DFT results

Compound, Symmetry, Functional, Result, measured
monoclinic OsC4O4Cl2, C2/c, r2SCAN+rVV10, bulk over shear modulus 1.70; longitudinal sound speed 2.57 km/s; transverse sound speed 1.47 km/s; mean sound speed 1.64 km/s; Debye temperature 189 K; minimum lattice thermal conductivity 0.46 W/(m K), -
triclinic C15H17N3O, P-1, r2SCAN+rVV10, formation energy -0.10 eV/atom, -
rhombohedral Cs3NaU3Se8, R-3m, r2SCAN+rVV10, volume 34.3 Å³/atom, -
monoclinic Co(O2)F2, P2/c, r2SCAN+U+rVV10, mean Bader basin volume (Co) 9.5 Å³; mean Bader basin volume (O) 15.3 Å³; mean Bader basin volume (F) 13.9 Å³, -
trigonal KCaSmBr6, P-31c, r2SCAN+rVV10 shifted to the HSE06 gap, refractive index at 589 nm (across c) 1.78; refractive index at 589 nm (along c) 1.77, -
monoclinic Fe2Co5, C2/m, r²SCAN, "electrons per atom (filled shells, Fe 3d) 6.7; band centre from the Fermi level (filled shells, Fe 3d) -3.36 eV; electrons per atom (filled shells, Co 3d) 7.7; band centre from the Fermi level (filled shells, Co 3d) -3.13 eV", -
monoclinic Na2Sn(C2O4)2, C2/c, r²SCAN, bulk modulus 27 GPa, -
tetragonal Ta4Zn5, I4/mmm, r²SCAN, shear modulus 74.6 GPa; Young's modulus 192 GPa; Poisson ratio 0.29; density 12.2 g/cm³; hydrostatic bulk modulus 147 GPa; universal anisotropy index 1.0, -
monoclinic PbN2Cl2, C2/m, r2SCAN+rVV10, "electrons per atom (filled shells, Pb 6s) 2.0; band centre from the valence band top (filled shells, Pb 6s) -5.77 eV; electrons per atom (filled shells, Pb 6p) 1.0; band centre from the valence band top (filled shells, Pb 6p) -2.48 eV; electrons per atom (filled shells, N 2p) 3.0; band centre from the valence band top (filled shells, N 2p) -4.65 eV", -
tetragonal Rb2HfI2Cl4, I4/mmm, r2SCAN+rVV10, electron density of states mass 5.2 m_e; effective density of conduction states at 300 K 3e+20 per cm³; distance to the next conduction band 0.00 eV; hole mass 1.6 m_e; hole density of states mass 2.8 m_e; effective density of valence states at 300 K 1.2e+20 per cm³, -
tetragonal Sr2Cu3ZnGe4, P-4m2, r²SCAN, states at the Fermi level per eV per atom of its element (Sr 4d) 0.28; states at the Fermi level per eV per atom of its element (Cu 3d) 0.15; states at the Fermi level per eV per atom of its element (Zn 3d) 0.017; states at the Fermi level per eV per atom of its element (Ge 4s) 0.047; states at the Fermi level per eV per atom of its element (Ge 4p) 0.49, -
Tl3DyY2Se6, C2/m, r2SCAN+rVV10, formation energy -1.61 eV/atom, -
Pd8Si2Bi, C2/m, r²SCAN, mean Bader basin volume (Pd) 16.5 Å³; mean Bader basin volume (Si) 9.9 Å³; mean Bader basin volume (Bi) 21.0 Å³, -
KBa2LaS4, P2/m, r²SCAN, r2SCAN gap without the coupling 1.85 eV, -
trigonal Cs3AgCo2Br8, P-3m1, HSE06, calculated least direct gap 3.54 eV, -
Sr2Au4In5, Immm, r²SCAN, unscreened plasma energy of free electrons 4.78 eV; least unscreened plasma energy over polarisations 4.55 eV; lowest plasmon 10.66 eV; plasmonic quality −ε1/ε2 at 633 nm 0.73; sunlight absorbed by an opaque piece 27 %; daylight through a 10 nm film 22 %, -
monoclinic Ti3Ni2Ir2, C2/m, r²SCAN, permittivity at 633 nm (ε1) 6.1; permittivity at 633 nm (ε2) 32, -
monoclinic Cs2Ag2PbBr6, C2/m, r2SCAN+rVV10 shifted to the HSE06 gap, refractive index at long wavelengths 1.96; electronic permittivity 3.84; refractive index at 589 nm 2.05; birefringence at long wavelengths 0.070; birefringence at 589 nm 0.081; Abbe number 13, -
orthorhombic (NH4)2Mg3(SO4)3(OH)2·2H2O, Cmc2_1, r2SCAN+rVV10, "electrons per atom (filled shells, N 2p) 4.2; band centre from the valence band top (filled shells, N 2p) -7.07 eV; electrons per atom (filled shells, H 1s) 0.4; band centre from the valence band top (filled shells, H 1s) -6.99 eV; electrons per atom (filled shells, S 3p) 1.2; band centre from the valence band top (filled shells, S 3p) -6.02 eV", -
Ca2RhIn6, P-3m1, r²SCAN, width of hyperbolic range 0.00 eV; mean interband ε2 from 800 to 2500 nm 55, -
MgFeSi2O6, C2/c, r2SCAN+U, formation energy -2.80 eV/atom, "MgFeSi2O6 (hypersthene, Pbca): formation enthalpy = -658.6 kcal/mol"
Sr2LaWO6, P-1, HSE06, sizes of the largest moments within atomic spheres (W) 0.86 μB, -
YCo2RuC, P4/mmm, r²SCAN, field gradient Vzz (Y) 4.39 ×10²¹ V/m²; field gradient's asymmetry (Y) 0.00; field gradient Vzz (Co) -1.85 ×10²¹ V/m²; field gradient's asymmetry (Co) 0.04; quadrupole coupling size (Co) 18.8 MHz; highest NQR line (Co) 4.03 MHz, -
orthorhombic LaPdAu, Cmcm, r²SCAN, colour CIELAB (L*) 72; colour CIELAB (a*) 0.00; colour CIELAB (b*) 7; colour CIELAB (C*) 7, -